Al2Ga3N3As2 (C2)
functional: PET-MAD-S 1.6 (machine-learned potential)
E_form: -0.55 eV/atom

TiMo3Se8 (Pmm2, #25), neutral Ti on the Mo site (Ti_Mo) (site 3 of 3), 48-atom cell
functional: DFT (r2SCAN)
density of electronic states g(E) within roughly 0.4 eV on either side of the Fermi level: 0.434 states/eV per atom

Zr8Ga3Co (P422, #89)
functional: TM
density of electronic states g(E) within roughly 0.4 eV on either side of the Fermi level: 1.240 states/eV per atom

PtBi2 (P-3m1, #164), neutral O interstitial (O_i), 27-atom cell, Bi-rich
functional: hybrid DFT (HSE06)
remark: doubtful: it includes the strain energy of another functional's geometry
E_f: -0.15 eV

UV2O6 (P-31m, #162), neutral Kr interstitial (Kr_i), 27-atom cell
functional: DFT (r2SCAN)
net magnetic moment of the simulation cell (spin only): 10 μ_B
largest local spin magnetic moment μ_spin: 1.666 μ_B

Sr2Cu2ScAlN2 (Imma, #74)
functional: hybrid DFT (HSE06)
average volume per atom: 18.7 Å3/atom

CdInSbS(11-20) surface (R3m, #160), 8.8 Å film
functional: r²SCAN+SOC
electron affinity (EA): 3.82 eV

NiBi (Cmcm, #63), Ni-site Al (Al_Ni), 1 in 12
functional: r²SCAN+rVV10
density of electronic states g(E) within roughly 0.4 eV on either side of the Fermi level: 0.610 states/eV per atom

Co2Zr3Si4 (C2/m, #12), Zr-site Sc (Sc_Zr) (13-fold site), 1 in 9
functional: DFT (PBEsol)
substitution energy: 0.04 eV

CsRbTe3 (Cmc21)
functional: DFT (r2SCAN)
orientationally averaged effective hole mass (harmonic average): 1.224 m₀

LaMnSbO6 (P312, #149)
functional: hybrid DFT (HSE06)
a: 5.112 Å
c-axis lattice parameter: 5.216 Å
calculated density: 5.791 g/cm^3
mean nearest-neighbour (NN) spacing: 1.968 Å
min. internuclear distance: 1.898 Å

RuWO5 (Amm2, #38), O-site Se (Se_O) (next to 2 Ru and 1 W), 1 in 20
functional: hybrid DFT (HSE06)
remark: doubtful: the cell isn't fully relaxed
density of electronic states g(E) within roughly 0.4 eV on either side of the Fermi level: 0.077 states/eV per atom

SrS2O6 (R3)
functional: N12-SX
calculated minimum vertical band gap: 7.652 eV

Ti2InN MAX phase(11-20) surface, 7.6 Å film
functional: PET-OMat-S (machine-learned potential)
surface energy per unit area: 1.79 J/m^2

orthorhombic BeSiN2 (Pna21), Ti substituting for Si, 1 in 8
functional: DFT (r2SCAN)
substitution energy: 0.54 eV

MnAl(110) surface (Pm-3m, #221), 14.4 Å film
functional: hybrid DFT (HSE06)
calculated VBM–CBM gap: 0.00 eV

TaCu2Al (P4mm, #99), Al-site Cd (Cd_Al), 1 in 8
functional: optPBE-vdW
substitution energy: 1.40 eV

WMoS2Se2 (Pmn21), Sc substituting for W, 1 in 4
functional: mBEEF
remark: doubtful: it includes the strain energy of another functional's geometry
substitution energy: -0.13 eV

YGa3Al2(11-20) surface (P-3m1, #164), 11.3 Å film
functional: WC
remark: doubtful: it includes the strain energy of another functional's geometry
surface energy per unit area: 1.08 J/m^2

ScIn2CrO6 (R3, #146), Cr-site Mg (Mg_Cr), 1 in 4
functional: hybrid DFT (HSE06)
calculated largest gap near EF: 3.049 eV
calculated E_LUMO − E_HOMO: 0.000 eV
net magnetic moment of the simulation cell (spin only): 8 μ_B
largest local spin magnetic moment μ_spin: 2.410 μ_B

Ta5Ga2C3 (R-3m, #166), C-site Cl (Cl_C) (site 2 of 2), 16.7% Cl
functional: optB86b-vdW
density of electronic states g(E) within roughly 0.4 eV on either side of the Fermi level: 0.372 states/eV per atom

Fr2PoCl4Br2 (I4/mmm)
functional: HSE12
calculated minimum vertical band gap: 4.393 eV
orientationally averaged effective hole mass (harmonic average): 1.759 m₀

Sr2IrRhO8 (C2)
functional: DFT (r2SCAN)
remark: doubtful
b-axis length: 13.15 Å
average nearest-neighbor distance around Ir (CN = 6): 1.912 Å

ordered Hf0.8Ti0.2N(001) surface (I4/m, #87), 6.7 Å film
functional: DFT (PBEsol)
WF: 2.35 eV